Task: estimate the PET-OMAD-S (machine-learned potential) result for ordered Cd₀.₅Zn₀.₅S (P3m1, trigonal).
Answer: bulk modulus B0 66 GPa